Calculated properties

DFT-PBEsol gives NbHfC (space group Pmn2$_{1}$) a ΔE$_{f}$ of -0.60 eV per atom.

AM05 predicts that Al$_{2}$SrTe$_{4}$ (space group Cccm) (remark: doubtful: it includes the strain energy of another functional's geometry) has a ΔE$_{f}$ of -0.80 eV per atom.

r2SCAN+D3(BJ) predicts that Ga4SiGe3O14 (space group R-3m) has a ΔE$_{f}$ of -1.93 eV per atom.

LAK gives MoCdInF6 (space group P312) (remark: doubtful: it includes the strain energy of another functional's geometry) a ΔE$_{f}$ of -2.58 eV per atom.

PET-OMAD-S (machine-learned potential) predicts that Sr$_{3}$CaS$_{4}$ (space group P4/mmm) has a ΔE$_{f}$ of -2.20 eV per atom.

DFT-PBEsol predicts that NbZr$_{2}$N$_{3}$ (space group P-3m1) has a ΔE$_{f}$ of -1.68 eV per atom.

DFT-PBEsol gives BaGe2Te3 (space group P-3m1) a ΔE$_{f}$ of -0.56 eV per atom.

DFT-HSE06 predicts that ZnCaBaTe$_{3}$ (space group Cmcm) has a ΔE$_{f}$ of -1.47 eV per atom.

DFT-r2SCAN gives TlLiI$_{2}$ (space group Cmcm) a ΔE$_{f}$ of -1.17 eV per atom.

DFT-PBEsol gives BaSrTa2N2O4 (space group I4mm) a ΔE$_{f}$ of -2.44 eV per atom.

MS1 predicts that L12 Ni$_{3}$Ti (remark: doubtful: it includes the strain energy of another functional's geometry) has a ΔE$_{f}$ of -0.47 eV per atom. Experimentally, Ni3Ti (D024, P63/mmc) has a formation enthalpy of -140 kJ/mol, or -0.363 eV/atom.

DFT-PBEsol predicts that SnZn$_{2}$La$_{2}$ (space group Immm) has a ΔE$_{f}$ of -0.48 eV per atom.

DFT-PBEsol predicts that WNb$_{2}$TiN$_{4}$ (space group P3m1) has a ΔE$_{f}$ of -1.22 eV per atom.

DFT-HSE06 predicts that Mg2NbO3 (space group C2/m) has a ΔE$_{f}$ of -2.15 eV per atom.

DFT (LDA) predicts that CdNaCsO$_{2}$ (space group C2/m) has a ΔE$_{f}$ of -1.32 eV per atom.

SCAN gives Sn$_{2}$GeSi$_{5}$ (space group P-42m) (remark: doubtful: it includes the strain energy of another functional's geometry) a ΔE$_{f}$ of 0.15 eV per atom.